Formula & Space group & Functional & ΔH$_f$ [eV/atom] \\
\hline
orthorhombic ordered YSc$_{0.5}$Al$_{0.5}$N$_2$ & Pmm2, No. 25 & HSE06 & -1.63 \\
La2Rh4PtBi3 & P-4m2 & PBEsol & -0.50 \\